First-principles data

compound, space group, system, functional, remark, defect formation enthalpy ΔHf [eV]
Mg2TiPd9, P4/mmm, "neutral palladium vacancy defect (VPd) (site 2 of 4), 48-atom cell, from the pure elements", optB88-vdW, doubtful: it includes the strain energy of another functional's geometry, 1.15
Mg2Rh, I4/mmm, "neutral Mg vacancy, 27-atom cell, Mg-rich", HSE06 hybrid DFT, doubtful: it includes the strain energy of another functional's geometry, 2.48
ZrTa2, Fd-3m, "neutral tantalum antisite on the zirconium site (TaZr), 24-atom cell, Zr-rich", r2SCAN+SOC, -, 0.10
Fe2RhPd9, P4/mmm, "neutral palladium vacancy defect (VPd) (site 1 of 4), 48-atom cell, from the pure elements", SevenNet-l3i5 (machine-learned potential), -, 1.23
Pb4SnTe5, Immm, "neutral Cu interstitial, 30-atom cell, from the pure elements", WC, doubtful: it includes the strain energy of another functional's geometry, 1.35
TaVMo8Si6, C2, "neutral silicon vacancy defect (Va_{Si}) (next to 8 Mo, 1 Ta and 1 V), 32-atom cell, from the pure elements", HSE06 hybrid DFT, doubtful: it includes the strain energy of another functional's geometry, 3.45
NbVF6, Fm-3m, "neutral fluorine interstitial (F_{i}), 32-atom cell, from the pure elements", DFT (PBEsol), not the ground state, -1.96
FrSrF3, Pm-3m, "neutral krypton in an interstitial position (Kr_{i}), 35-atom cell, from the pure elements", HSE06 hybrid DFT, doubtful: it includes the strain energy of another functional's geometry, 2.23
Pd3NiSi4, Pm, "neutral Si vacancy (site 3 of 4), 32-atom cell, from the pure elements", r2SCAN meta-GGA, -, 0.71
Ti3Ta2NbRu6, P4mm, "neutral tantalum vacancy defect (VTa) (next to 8 Ru, 4 Ta and 2 Ti), 24-atom cell, from the pure elements", TM, doubtful: it includes the strain energy of another functional's geometry, 1.73
LaHCl2, R3m, "neutral copper in an interstitial position (Cu_{i}), 28-atom cell, from the pure elements", rVV10, -, 2.78
Rb2VBr6, Fm-3m, "neutral helium in an interstitial position (He_{i}), 36-atom cell, from the pure elements", r2SCAN meta-GGA, doubtful: it includes the strain energy of another functional's geometry, 0.37
K2SrThS4, P2/m, "neutral potassium vacancy defect (VK) (site 1 of 2), 48-atom cell, from the pure elements", r2SCAN+rVV10, -, 4.08
BaAu12, C2/m, "neutral gold vacancy defect (VAu) (site 2 of 6), 26-atom cell, Au-rich", PET-OMAD-S (machine-learned potential), -, 0.74
CdSn4Se5, I4, "neutral selenium vacancy defect (VSe) (next to 1 Cd and 5 Sn), 30-atom cell, from the pure elements", vdW-DF3-opt2, doubtful: it includes the strain energy of another functional's geometry, 1.64
TiIr2Ga, I4/mmm, "neutral boron in an interstitial position (B_{i}), 32-atom cell, from the pure elements", r2SCAN+SOC, doubtful: it includes the strain energy of another functional's geometry, 1.86
NaSnF2Cl, P21/m, "neutral chlorine vacancy defect (VCl), 30-atom cell, from the pure elements", optPBE-vdW, doubtful: it includes the strain energy of another functional's geometry, 3.70
Pd14CuBi, Amm2, "neutral copper antisite on the palladium site (CuPd) (site 1 of 7), 32-atom cell, from the pure elements", AM05, doubtful: it includes the strain energy of another functional's geometry, -0.07
LaIr2Ga2, P4/nmm, "neutral iridium antisite on the lanthanum site (IrLa), 30-atom cell, from the pure elements", PET-MAD-S 1.6 (machine-learned potential), -, 5.43
Y3CuSiSe7, P63, "neutral selenium interstitial (Se_{i}), 24-atom cell, from the pure elements", DFT (PBEsol), -, 1.87
AuAsS4, P-1, "neutral gold antisite on the sulfur site (AuS) (site 3 of 4), 36-atom cell, from the pure elements", DFT-LDA, doubtful: it includes the strain energy of another functional's geometry, 1.23
MgZr2Pd9, P4/mmm, "neutral magnesium antisite on the palladium site (MgPd) (site 2 of 4), 24-atom cell, from the pure elements", HSE06 hybrid DFT, doubtful: it includes the strain energy of another functional's geometry, 0.57
Co4PtNi3, Pmma, "neutral platinum antisite on the cobalt site (PtCo) (site 1 of 2), 32-atom cell, from the pure elements", r2SCAN meta-GGA, -, 0.14
ZrTi3Se8, -, "neutral zirconium antisite on the titanium site (ZrTi) in a sheet, 36-atom cell, from the pure elements", PET-OMat-S (machine-learned potential), -, -0.65